First-principles data

TiCdAg2Te4 (space group I-42m)
functional: r2SCAN
E_f: -0.4 eV per atom

CsCl-type nickel monoaluminide, -1% [110] uniaxial strain
functional: mBEEF
electronic DOS in a window of about ±0.2 eV centered on the Fermi energy: 0.392 states/eV per atom
⟨vF⟩: 7.352 10⁵ m/s
strain energy per atom: 1.105 meV/atom
uniaxial normal stress (compression negative): -3.010 GPa